Crystal, Space group, Theory, Result
BeTiSi, P63/mmc, TPSS, density of states N(E) averaged over approximately E_F ± 0.2 eV 0.272 states/eV per atom
B2 ZnY, Pm-3m, PBEsol, "density of states N(E) averaged over approximately E_F ± 0.2 eV 1.160 states/eV per atom; Fermi velocity averaged over the Fermi surface 2.868 10⁵ m/s; Drude plasma energy ħω_p averaged over directions 4.146 eV; bulk resistivity × MFP, directional mean 10.07 10⁻¹⁶ Ω m²"